{"formula": "a-InGaZnO4 (low density, 5.53 g/cc)", "case": "Zn atom (bonded to 4 O; 3.54 Å from the defect) at an O vacancy (charge 0; the missing O was bonded to 1 In, 1 Ga and 1 Zn; nearest metals Zn at 2.2 Å, In at 2.2 Å, Ga at 2.6 Å, Zn at 3.2 Å and Zn at 3.3 Å)", "xc": "HSE06 on r2SCAN geometries", "remark": "such values missed their lab check; a learned potential made the glass; it may ionize in a larger cell", "⁶⁷Zn quadrupole coupling C_Q (eQV_zz/h) [MHz]": 29.7}